Simulation summary

Within HSE, Ir on Ga's site in InGaZnO4 (P2/m) (Ga and Zn ordered in rows, charge +3, spin 1/2, about Cs symmetry, nucleus: Ir with 5 O at 1.79 to 2.04 Å, part of the defect and with the most spin) (remark: transition-metal guests' couplings missed their lab check; the orbital term is left out, and may be large; the isotropic part lacks core polarization; in a test radical the isotropic part was over 25% off the all-electron value) is found to have an axial ¹⁹³Ir hyperfine coupling b (A∥ = a + 2b) of -18.6 MHz.
Ir<sub>Si</sub> in low quartz (SiO<sub>2</sub>) (charge -3, spin 1, about C1 symmetry, nucleus: Ir with 4 O at 1.91 to 2.18 Å and 1 Si at 2.23 Å, part of the defect and with the most spin) was studied in HSE (remark: transition-metal guests' couplings missed their lab check; the ground state is unsure; the orbital term is left out, and may be large; the isotropic part lacks core polarization; in a test radical the isotropic part was over 25% off the all-electron value), where its axial ¹⁹³Ir hyperfine coupling b (A∥ = a + 2b) equals -14.2 MHz.